| Crystal | Space group | System | Method | Remark | Principal ⁶⁹Ga hyperfine value (smallest in size) [MHz] | Principal ⁶⁹Ga hyperfine value (middle in size) [MHz] | Principal ⁶⁹Ga hyperfine value (largest in size) [MHz] |
|---|---|---|---|---|---|---|---|
| wurtzite GaN | P63mc | Fe on Ga's site next to Sc on Ga's site, charge 0, spin 5/2, about C1 symmetry, nucleus: Ga with 4 N at 1.93 to 1.96 Å, 3.24 Å from the atom with the most spin | HSE | the isotropic part lacks core polarization | 6.31 | 7.00 | 9.58 |